| formula | case | functional | remark | polar displacement in the film's middle as a share of the bulk's (along the bulk's direction) [%] | polar displacement of the cations relative to the anions in the film's middle (in-plane magnitude) [Å] | polar displacement of the cations relative to the anions in the film's middle (out-of-plane magnitude) [Å] |
|---|---|---|---|---|---|---|
| slab model of the orthorhombic Pca21 Hf0.5Zr0.5O2 (010) surface (free-standing, 6 cation layers) | polar axis c, Hf and Zr in alternate planes, 1×2 cell, bare | r²SCAN+rVV10 | not checked against measurements; it may have no barrier to the lower form; only metastable | 51 | 0.148 | 0.003 |